First-principles data

Within r²SCAN+rVV10, P21/c-phase HfO2 with an uncompensated oxygen-vacancy concentration of 3.12% of oxygen sites (clamped to the polar phase's (111) plane at +2% biaxial strain, in its own lowest orientation, Hf32O62 cell) is found to have an effective coordination number of Hf of 6.5, a mean bond length of Hf of 2.122 Å, an effective coordination number of O of 3.4 and a mean bond length of O of 2.120 Å.

monoclinic (P21/c) HfO2 (clamped to the polar phase's (011) plane at +2% biaxial strain, in its own lowest orientation) was studied in r²SCAN+rVV10, where its effective coordination number of Hf equals 6.7, its mean bond length of Hf equals 2.123 Å, its effective coordination number of O equals 3.4 and its mean bond length of O equals 2.120 Å.

Hf0.5Zr0.5O2, orthorhombic, space group Pbcn (No. 60) (clamped to the polar phase's (111) plane at +3% biaxial strain, in its own lowest orientation, one quasi-random Hf16Zr16O64 cell) was studied in r²SCAN+rVV10, where its effective coordination number of Hf equals 5.8, its mean bond length of Hf equals 2.089 Å, its effective coordination number of Zr equals 5.8, its mean bond length of Zr equals 2.103 Å, its effective coordination number of O equals 2.9 and its mean bond length of O equals 2.097 Å.

P21/c-phase Hf0.25Zr0.75O2 with an uncompensated oxygen-vacancy concentration of 3.12% of oxygen sites (stress-free, one quasi-random Zr24Hf8O62 cell) was studied in r²SCAN+rVV10, where its effective coordination number of Hf equals 6.8, its mean bond length of Hf equals 2.130 Å, its effective coordination number of Zr equals 6.5, its mean bond length of Zr equals 2.139 Å, its effective coordination number of O equals 3.4 and its mean bond length of O equals 2.137 Å.

Within r²SCAN+rVV10, HfO2 in the antipolar orthorhombic Pbca structure with a non-compensated O vacancy content of 1.56% (per O site) (clamped to the polar phase's (111) plane at 0% biaxial strain, in its own lowest orientation, Hf32O63 cell) is found to have an effective coordination number of Hf of 6.7, a mean bond length of Hf of 2.134 Å, an effective coordination number of O of 3.5 and a mean bond length of O of 2.132 Å.

Hf0.75Zr0.25O2, orthorhombic, space group Pbcn (No. 60) (stress-free, one quasi-random Hf24Zr8O64 cell) was studied in r²SCAN+rVV10, where its effective coordination number of Hf equals 5.9, its mean bond length of Hf equals 2.082 Å, its effective coordination number of Zr equals 5.8, its mean bond length of Zr equals 2.095 Å, its effective coordination number of O equals 2.9 and its mean bond length of O equals 2.085 Å.

Within r²SCAN+rVV10, perovskite-phase SrTiO3 with Hf occupying 1 of the Ti sites in 4 formula units ((001) film clamped to the lattice of SrRuO3, space group P4) (remark: not checked against measurements; functionals give different space groups; for one orientation of the dopants) is found to have an effective coordination number of Hf of 6, a largest displacement of Hf from its ideal site of 0.02 Å, a mean bond length of Ti of 1.948 Å, a shortest bond of Ti of 1.855 Å, an effective coordination number of Ti of 5.8 and a largest displacement of Ti from its ideal site of 0.12 Å.

Within r²SCAN+rVV10, P21/c-phase Hf0.5Zr0.5O2 with an uncompensated oxygen-vacancy concentration of 3.12% of oxygen sites (clamped to the polar phase's (111) plane at +2% biaxial strain, in its own lowest orientation, one quasi-random Hf16Zr16O62 cell) is found to have an effective coordination number of Hf of 6.7, a mean bond length of Hf of 2.127 Å, an effective coordination number of Zr of 6.3, a mean bond length of Zr of 2.136 Å, an effective coordination number of O of 3.4 and a mean bond length of O of 2.128 Å.